Task: estimate the LDA result for the point defect Ag_Ca in C2CaCdO6 (R-3) (1 in 4) (remark: doubtful: it includes the strain energy of another functional's geometry).
Answer: ΔE_sub 7.94 eV